DFT results

| Crystal | Space group | System | Theory | Result | experimental value |
|---|---|---|---|---|---|
| GaTe2Y3 | Immm | - | Boltzmann equation in the hybrid HSE06 | relative weight of the Wigner coherence term in κ_lat at room temperature (BTE with the HSE06 hybrid functional) 2.14 %; mean relative phonon linewidth at room temperature (HSE06) 0.7 % | - |
| Ag4O4Si | P42/n | - | strained cells' stresses (r²SCAN) | P-wave modulus M as provided to AMSET 88 GPa | - |
| tetragonal BFe3 | I-4 | - | r2SCAN | shear modulus 95 GPa; modulus of elasticity 246 GPa | BFe3 (amorphous): Young's modulus = 185 GPa (at magnetic saturation) |
| Fe2Na3O6Tl | C2/m | - | r²SCAN+U | shear modulus 61 GPa; modulus of elasticity 155 GPa | - |
| ordered CdGeAs1.5P0.5 | C2 | - | DD-r²SCANH with spin-orbit coupling | calculated VBM–CBM gap 0.8 eV | - |
| Ti2AgC | P63/mmc | - | r²SCAN, with independent particles | optical constant k of the film at 193 nm 2.26; film RI at 193 nm 1.58 | - |
| ilmenite-type AsLiO3 | - | temperature: 300 | HSE06+D3 | κ_L along the highest-κ_L direction (BTE, HSE06, 300 K) 33.12 W m⁻¹ K⁻¹; average lattice thermal conductivity without isotope scattering at room temperature from the Boltzmann transport equation using HSE06 25.36 W m⁻¹ K⁻¹; four-phonon scattering fraction for heat-carrying phonons at room temperature (BTE, HSE06) 5.9 %; thermal-conductivity-weighted median phonon mean free path at room temperature from HSE06 BTE calculations 61.3 nm; 300 K lattice thermal conductivity (LTC) along a from the Peierls–Boltzmann equation using HSE06 33.12 W m⁻¹ K⁻¹; b-axis lattice thermal conductivity at room temperature (HSE06, phonon BTE) 33.12 W m⁻¹ K⁻¹ | - |
| BeCdN4Si2 | I-4 | - | r2SCAN | crystal density 4.80 g/cc; E_hull (compound itself excluded from the hull) 180 meV atom⁻¹; E_coh 5.06 eV per atom | - |
| AgK2Sb | Cmcm | - | r2SCAN | B_0 19 GPa | - |
| NbMnCo4 | F-43m | - | r2SCAN | shear modulus 76 GPa; modulus of elasticity 200 GPa | - |
| ThFe5 | P6/mmm | - | r2SCAN | crystal density 9.29 g/cc; E_hull (compound itself excluded from the hull) 18 meV atom⁻¹; E_coh 4.86 eV per atom; N(E_F) 0.70 per eV per atom | - |
| SrTh2Te5 | I4/mcm | - | r²SCAN+rVV10 | mean atomic volume 33 A^3/atom | - |
| La2HfO5 | Pnma | - | r2SCAN | lattice thermal conductivity along the a axis at room temperature from the Boltzmann transport equation with r2SCAN 3.77 W m⁻¹ K⁻¹; lattice thermal conductivity along the b axis at room temperature (BTE, r2SCAN) 8.69 W m⁻¹ K⁻¹; c-axis lattice thermal conductivity at room temperature from the Boltzmann transport equation with r2SCAN 3.74 W m⁻¹ K⁻¹; Λ at κ_cum/κ_L = 0.5 (r2SCAN phonon BTE, 300 K) 56.0 nm; isotopically pure average lattice thermal conductivity at room temperature (r2SCAN, BTE) 5.41 W m⁻¹ K⁻¹; r2SCAN BTE 4ph share of heat-carrying phonon scattering at room temperature 4.3 % | - |
| CrO2 | Pnma | - | Boltzmann equation in r²SCAN+U | relative contribution of phonon coherences to the lattice thermal conductivity at room temperature (BTE, r2SCAN+U) 0.97 %; r2SCAN+U BTE mode-averaged phonon linewidth normalized by frequency at room temperature 0.94 % | - |
| Bi2S2Te | R-3m | - | derived from AMSET without the carriers' screening of phonons (r²SCAN's bands fitted to HSE06's, with spin-orbit coupling), and from the phonons' Boltzmann equation (r²SCAN+rVV10) | dimensionless figure of merit at 600 K, optimised over electron concentration, with the phonon thermal conductivity scaled from 300 K 0.254 | - |
| Ca3SnF2 | Pnma | (110) surface | r2SCAN | valence band maximum below the vacuum level 2.8 eV | - |